| compound | space group | functional | remark | result |
|---|---|---|---|---|
| bismuth technetium oxide (Bi2Tc2O7) | Fd-3m | r2SCAN+rVV10 | - | maximum local magnetic moment 1.56 μB; μ0M 0.00 T; ferromagnetic stabilization energy relative to the lowest competing magnetic order -142 meV per magnetic atom |
| ZnAuF3 | Pca21 | r2SCAN meta-GGA | - | crystal density 7.94 g/cm³; energy relative to competing phases 56 meV per atom; cohesive energy per atom 3.33 eV atom⁻¹ |
| strontium technetium oxide (SrTcO3) | C2/m | r2SCAN meta-GGA | - | crystal density 5.16 g/cm³; energy relative to competing phases 136 meV per atom; cohesive energy per atom 5.61 eV atom⁻¹ |
| barium iron chromium oxide (Ba2FeCrO5) | P4/nmm | r2SCAN+U | - | crystal density 5.99 g/cm³; energy relative to competing phases 95 meV per atom; density of states at the Fermi level 0.06 per eV per atom |
| GeS2 (germanium disulfide) | I-4 | r2SCAN+rVV10 | - | net magnetic moment μ 0.00 μ_B/atom |
| yttrium ruthenium oxide (Y2RuO5) | P63/mmc | r2SCAN meta-GGA | - | maximum local magnetic moment 1.83 μB; μ0M 0.00 T; ferromagnetic stabilization energy relative to the lowest competing magnetic order -172 meV per magnetic atom |
| BeCN2 | Pc | HSE06 hybrid DFT | - | calculated band gap 3.08 eV |
| BiRh3S6 | Pc | r2SCAN+rVV10 | - | net magnetic moment μ 0.00 μ_B/atom |
| Co-Zn compound Co3Zn4 | R-3m | r2SCAN meta-GGA | the magnetic order is undecided | net magnetic moment μ 0.74 μ_B/atom |
| yttrium nitride (Y3N) | P63/mcm | r2SCAN meta-GGA | - | net magnetic moment μ 0.43 μ_B/atom |
| BeB2O4 | R-3 | DFT (PBEsol) | - | net magnetic moment μ 0.00 μ_B/atom |
| Sc3B4C | R-3m | r2SCAN meta-GGA | - | crystal density 3.65 g/cm³; energy relative to competing phases 61 meV per atom; cohesive energy per atom 6.32 eV atom⁻¹; density of states at the Fermi level 0.16 per eV per atom |
| lead palladium selenide (PbPdSe) | P213 | r2SCAN meta-GGA | - | crystal density 9.71 g/cm³; energy relative to competing phases 74 meV per atom; cohesive energy per atom 3.59 eV atom⁻¹; density of states at the Fermi level 0.30 per eV per atom |
| Fe2WO6 | P-31m | HSE06 hybrid DFT | - | calculated band gap 2.80 eV |
| Ga2Te3 | Imm2 | r2SCAN meta-GGA | - | bulk modulus K 26 GPa |
| francium cesium antimonide (Fr2CsSb) | Fm-3m | HSE06 hybrid DFT | - | calculated direct band gap 1.45 eV |
| TcN (technetium mononitride) | Im-3 | r2SCAN meta-GGA | - | crystal density 8.39 g/cm³; energy relative to competing phases 37 meV per atom; cohesive energy per atom 5.65 eV atom⁻¹; density of states at the Fermi level 0.38 per eV per atom |
| TmFeRh2 | Fm-3m | r2SCAN meta-GGA | 4f levels left out | calculated band gap 0.00 eV |
| Fe2VO5 | Cmc21 | r2SCAN+U | - | crystal density 4.48 g/cm³; energy relative to competing phases 48 meV per atom |
| Fe9Co4 | I4/m | r2SCAN meta-GGA | - | cell volume per atom 11.5 Å^3/atom |
| ZnTiN2 (zinc titanium nitride) | Pmc21 | r2SCAN meta-GGA | - | O2 mass uptake (step 1) 34.0 % |
| SrIn2GeO6 | Cmc21 | r2SCAN meta-GGA | - | enthalpy of formation -2.07 eV atom⁻¹ |
| ZrZn2GeN4 | Pc | r2SCAN meta-GGA | - | crystal density 5.83 g/cm³; energy relative to competing phases 56 meV per atom; cohesive energy per atom 4.63 eV atom⁻¹ |
| chromium germanide (Cr7Ge) | Im-3m | r2SCAN meta-GGA | - | maximum local magnetic moment 2.66 μB; μ0M 0.24 T; magnitude of the spin polarization at the Fermi level 50 % |